Calculated properties

amorphous HfF4, reaction Hf* + F* + SiBr4(g) → HfBr* + SiFBr3(g) at a top Hf atom (originally bonded to 6 F), 1.39 nm² slab cell | r2SCAN+rVV10 (remark: not checked against measurements; one site of one small amorphous model) | reaction energy of the ligand's uptake: -0.38 eV
F-terminated m-HfO2(-111) (18.3 F nm⁻²), reaction Hf(CH3COO)2* + F* + CH3COOH(g) → Hf(CH3COO)3* + HF(g) at a top Hf atom (originally bonded to already come out onto the surface, 6.3 Å from its site, and has 6 F), with surface reconstruction, 1.31 nm² surface cell | rev-vdW-DF2//r2SCAN+rVV10 (remark: not checked against measurements; crowded by its periodic images; includes a rearrangement of the surface; the surface has many rebuilt forms, and lower ones may exist; the surface is metastable, as it has a lower form) | reaction energy of the ligand's uptake: -0.34 eV
ScF3(100) at its fivefold site, reaction Sc(NH3)* + NH3(g) → Sc(NH3)2* at a top Sc atom (originally bonded to 5 F), 1.62 nm² slab cell | rev-vdW-DF2//r2SCAN+rVV10 (remark: not checked against measurements; a state may be metastable) | reaction energy of the ligand's uptake: -0.42 eV
amorphous Al2O3 surface with an F coverage of 7.2 nm⁻², reaction Al* + F* + HNMe2(g) → Al(NMe2)* + HF(g) at a top Al atom (originally bonded to 2 O and 2 F), 1.11 nm² slab cell | RPBE//r2SCAN+rVV10 (remark: not checked against measurements; one patch of a glass that a learned potential made; the surface is metastable, as it has a lower form) | reaction energy of the ligand's uptake: 1.30 eV